According to r²SCAN, an H atom (neighbours Ga at 1.60 Å (which has 3 O); nearest O at 2.62 and 2.77 Å) at an O vacancy holding one H (charge 0; as H on metal; the missing O was bonded to 1 In, 1 Ga and 1 Zn; nearest metals Ga at 1.8 Å, In at 2.0 Å, Zn at 2.5 Å, Zn at 2.8 Å and Ga at 3.6 Å) in amorphous InGaZnO4 (remark: not checked against measurements; a learned potential made the glass; it may ionize in a larger cell; this form is never the stable one in HSE06) has an isotropic hyperfine constant A_iso of ¹H of 108 MHz, a ¹H A-tensor principal value (smallest by absolute value) of 104 MHz, a principal value of A(¹H) with the second-largest magnitude of 106 MHz and a strongest principal hyperfine coupling to the hydrogen-1 nucleus of 115 MHz.